DFT results

Compound	Symmetry	Case	Functional	Remark	Maximum zone-center phonon frequency (no LO-TO splitting) [cm⁻¹]
SrBi2S6	P-31m	+2% uniaxial strain along [1-100]	SevenNet-l3i5 (machine-learned potential)	without LO-TO splitting	263